Simulation summary

HSE06-D3(BJ) on r2SCAN+rVV10 geometries predicts that a parallel bilayer of Bi2Se3 on InSe in AbbA AbCaB stacking (sites lettered from the bottom, anions in capitals, strained to a common lattice) (remark: not checked against measurements; sensitive to the layer spacing, which this method didn't relax) has an energy relative to AbbA BcAbC stacking of 154.83 meV per unit cell.